First-principles data

| compound | space group | system | theory | result |
|---|---|---|---|---|
| FeIn(BO3)2 | R-3 | (10-14) surface | the study of adsorption in HSE06+D4 (starting from r2SCAN's structures) | E_ads(H) from HSE06+D4 -0.98 eV |
| VO(AsO4) | P21/c | - | r2SCAN+rVV10 for the defects, against the other code's G0W0 band edges | p-type doping limit above the G0W0 VBM 2.00 eV; n-type dopability limit EC − EF (EC from one-shot GW) -0.49 eV |
| eta-carbide Nb₃Cr₃C(111) surface | - | - | BEEF-vdW, on RPBE's structures | E_ads(H) from BEEF-vdW -1.02 eV; E_ads(N) from BEEF-vdW -2.48 eV; BEEF-vdW adsorption energy difference (H minus N) 1.45 eV |
| Ba₃WN₄(210) surface | Pbca | - | r²SCAN | γ_surf 0.77 J/m² |